otherwise Cl-terminated Si(001)-(2×1), reaction SiH2Br2(g) → SiH2Br* + Br* (dissociative adsorption) at the two atoms of one dimer (bare Si and bare Si), computational cell spanning 2.36 nm^2 by rev-vdW-DF2//r²SCAN+rVV10 (remark: r2SCAN+rVV10 missed its lab check on barriers) → Ea (from the adsorbed state) 0.11 eV, ΔETS (vs. separated reactants) -0.72 eV, activation barrier for the reverse reaction 1.54 eV
hydroxylated α-cristobalite SiO2(101) with 4.9 single silanols per nm², reaction O-GaMe2* → O-Ga(CH2)* + CH4 (hydrogen transfer between ligands; following O-H* + GaMe3 → O-GaMe2* + CH4; the grafted Ga is bonded to one O and one OH of the surface), 1.63 nm² simulation cell by rev-vdW-DF2//r²SCAN+rVV10 (remark: not checked against measurements; a lower path may exist) → activation energy Ea 3.61 eV